DFT results

DFT (r2SCAN) run on ScCuAg [#123] finished: avg. Bader vol. (Sc) = 11.0 Å3, avg. Bader vol. (Cu) = 17.5 Å3, avg. Bader vol. (Ag) = 21.7 Å3
DFT (r2SCAN) run on ScMg₈Au₆ [#148] finished: number of 3d electrons per scandium atom in filled states = 2.0, occupied Sc 3d band centre relative to E_F = -2.43 eV, number of 5d electrons per gold atom in filled states = 9.8, occupied Au 5d band centre relative to E_F = -5.13 eV
DFT (r2SCAN) run on YSc₅Ag₄ [#123] finished: B_0 = 73 GPa
r²SCAN+rVV10 shifted to the HSE06 gap run on C₁₀H₆BrNO₂ [#2] finished: n(0) = 2.04, high-frequency dielectric constant = 4.18, n(589 nm) = 2.34, Δn (long-wavelength limit) = 1.003, birefringence Δn at 589 nm = 1.564, direct absorption edge (α = 1 μm⁻¹) = 2.59 eV
DFT (r2SCAN) run on Ho₂OsB₆ [#55] finished: orbital-resolved DOS at E_F for Ho 5d (eV⁻¹ per Ho atom) = 0.15, orbital-resolved DOS at E_F for Os 5d (eV⁻¹ per Os atom) = 0.10, orbital-resolved DOS at E_F for B 2p (eV⁻¹ per B atom) = 0.029
DFT (r2SCAN) run on Yb₂O₂(CN₂) [#164] finished: rigidity modulus = 23.0 GPa, tensile modulus = 65.2 GPa, ν = 0.42, crystallographic density D_x = 7.50 g/cm³, bulk modulus B = 134 GPa, universal anisotropy factor A_U = 17
DFT (r2SCAN) run on Sr₂CaPd₄Ga₃ [#115] finished: optical reflectivity R at 450 nm = 42 %, optical reflectivity R at 550 nm = 54 %, optical reflectivity R at 633 nm = 62 %, optical reflectivity R at 650 nm = 63 %
DFT (r2SCAN) run on Ca₈RhZn₂ [#12] finished: Im ε_inter at ħω = 0.5 eV = 72, Im ε_inter at ħω = 0.75 eV = 41, Im ε_inter at ħω = 1 eV = 24, Im ε_inter at ħω = 1.25 eV = 18, Im ε_inter at ħω = 1.5 eV = 14, Im ε_inter at ħω = 2 eV = 9.4
DFT (r2SCAN) run on La2RhPd3P4 [P-4m2] finished: electric field gradient V_zz at La = -1.99 ×10²¹ V/m², (V_xx − V_yy)/V_zz at the La site = 0.69, magnitude of e²qQ/h at the La site = 9.91 MHz, highest La NQR frequency = 2.02 MHz, electric field gradient V_zz at Rh = -2.67 ×10²¹ V/m², (V_xx − V_yy)/V_zz at the Rh site = 0.00
DFT (r2SCAN) run on Mn2FeCoP2 [Pmc21] finished: electric field gradient V_zz at Fe = -1.85 ×10²¹ V/m², (V_xx − V_yy)/V_zz at the Fe site = 0.34, electric field gradient V_zz at Co = 2.03 ×10²¹ V/m², (V_xx − V_yy)/V_zz at the Co site = 0.01, magnitude of e²qQ/h at the Co site = 20.6 MHz, highest Co NQR frequency = 4.41 MHz
DFT (r2SCAN) run on Zr2Pt2GaBi [I-42d] finished: conduction-band effective mass = 0.92 m_e
DFT (r2SCAN) run on Sr6ZnNb2O12 [C2/m] finished: first-order pressure coefficient of the electronic gap = -16.8 meV/GPa, theoretical dE_g/d ln V = 2.07 eV, bulk modulus B = 123 GPa
r²SCAN+rVV10 shifted to the HSE06 gap run on bismuth tellurium iodide [#156] finished: theoretical onset–gap separation (E_onset − E_gap) = 0.08 eV, direct absorption edge (α = 10 μm⁻¹) = 2.21 eV, α at 589 nm (direct transitions only) = 8.0 per μm, ideal solar cell efficiency η (thickness L = 0.5 μm, direct absorption) = 26.1 %
DFT (r2SCAN) run on CoZn [#129] finished: minimum Co–Co interatomic distance = 2.35 Å, Co–Zn nearest-neighbor distance = 2.54 Å
r²SCAN+rVV10 run on XeF2 [I4/mmm] finished: energy spacing of the two uppermost valence bands = 0.00 eV
r²SCAN+rVV10 run on Lu₂GeI₂ [#166] finished: Lu–Ge nearest-neighbor distance = 2.81 Å, Lu–I nearest-neighbor distance = 3.09 Å
DFT (r2SCAN) run on Ta4WMn [P4/mmm] finished: electric field gradient V_zz at W = 8.38 ×10²¹ V/m², (V_xx − V_yy)/V_zz at the W site = 0.00, electric field gradient V_zz at Mn = -2.37 ×10²¹ V/m², (V_xx − V_yy)/V_zz at the Mn site = 0.00, magnitude of e²qQ/h at the Mn site = 18.9 MHz, highest Mn NQR frequency = 5.67 MHz
r²SCAN + SOC run on RaGa₂Br₆ [#146] finished: valence-band spin splitting = 7 meV, spin-splitting energy ΔE (CB) = 0.00 meV
hybrid DFT (HSE06) run on YMoN3 [Ama2] finished: theoretical direct gap E_g^dir = 2.31 eV, theoretical E_g^SOC = 1.98 eV
hybrid DFT (HSE06) run on RbCuPa2S5 [I4/mcm] finished: largest sphere-integrated Pa moment magnitude = 0.86 Bohr magnetons
DFT (r2SCAN) run on Nb₂Co₂Pt [#127] finished: mean interband ε″ (800–2500 nm) = 40
r²SCAN+U run on CuMg(SeO₄)₂ [#14] finished: avg. Bader vol. (Cu) = 10.2 Å3, avg. Bader vol. (Mg) = 4.7 Å3, avg. Bader vol. (Se) = 8.0 Å3, avg. Bader vol. (O) = 14.9 Å3
DFT (r2SCAN) run on YCuZn [#12] finished: average Y Bader charge = 1.62 e, average Cu Bader charge = -0.94 e, average Zn Bader charge = -0.68 e
DFT (r2SCAN) run on Cu₂InSn [#38] finished: number of 3d electrons per copper atom in filled states = 9.7, occupied Cu 3d band centre relative to E_F = -3.45 eV, number of 5s electrons per indium atom in filled states = 1.4, occupied In 5s band centre relative to E_F = -5.26 eV, number of 5p electrons per indium atom in filled states = 2.2, occupied In 5p band centre relative to E_F = -3.79 eV
DFT (r2SCAN) run on PtAl₄Si [#123] finished: atomic volume = 17.4 Å³ per atom
hybrid DFT (HSE06) run on Ba₂ZnHfS₅ [#36] finished: theoretical electronic band gap = 1.92 eV
hybrid DFT (HSE06) run on CuAl₂S₄ [#227] finished: largest sphere-integrated Cu moment magnitude = 0.22 Bohr magnetons
DFT (r2SCAN) run on RbTlF₂ [#26] finished: number of 4p electrons per rubidium atom in filled states = 5.9, barycentre of the filled part of the Rb 4p band referenced to the valence band edge E_v = -9.32 eV, number of 6s electrons per thallium atom in filled states = 1.8, barycentre of the filled part of the Tl 6s band referenced to the valence band edge E_v = -3.04 eV, number of 6p electrons per thallium atom in filled states = 0.6, barycentre of the filled part of the Tl 6p band referenced to the valence band edge E_v = -2.92 eV
r²SCAN+rVV10 shifted to the HSE06 gap run on C₁₀H₁₁NO₂S [#2] finished: theoretical onset–gap separation (E_onset − E_gap) = 0.14 eV, direct absorption edge (α = 10 μm⁻¹) = 3.56 eV, α at 589 nm (direct transitions only) = 0.00 per μm, ideal solar cell efficiency η (thickness L = 0.5 μm, direct absorption) = 1.0 %
hybrid DFT (HSE06) run on KTb₂CuS₄ [#63] (remark: 4f levels left out) finished: theoretical electronic band gap = 1.88 eV
hybrid DFT (HSE06) run on K2Tl2P2S6 [C2/m] finished: theoretical electronic band gap = 3.20 eV
r²SCAN+U run on FePdPt2O6 [Cmmm] finished: electron effective mass for density of states calculations = 3.9 m_e, effective density of states in the conduction band at 300 K = 2e+20 cm⁻³, splitting between the lowest CB and the next like-spin CB = 0.25 eV, effective mass of a hole (m*_h) = 1.4 m_e, hole DOS mass m_dh = 3.9 m_e, valence band effective density of states N_v at 300 K = 2e+20 cm⁻³